DFT results

FeY$_{2}$O$_{5}$ (Pnma, no. 62) by r²SCAN+U => elastic modulus c$_{11}$ 205 GPa, elastic modulus c$_{12}$ 111 GPa, elastic modulus c$_{13}$ 109 GPa, elastic modulus c$_{22}$ 243 GPa, elastic modulus c$_{23}$ 117 GPa, elastic modulus c$_{33}$ 228 GPa
AlTa$_{5}$Ge$_{2}$ (I4/mcm, no. 140) by r2SCAN => number of electrons in occupied 5d states per Ta atom 4.1, centroid of the occupied Ta 5d PDOS (E$_{F}$ = 0) -2.47 eV, number of electrons in occupied 3p states per Al atom 2.4, centroid of the occupied Al 3p PDOS (E$_{F}$ = 0) -2.98 eV, number of electrons in occupied 4s states per Ge atom 1.2, centroid of the occupied Ge 4s PDOS (E$_{F}$ = 0) -10.14 eV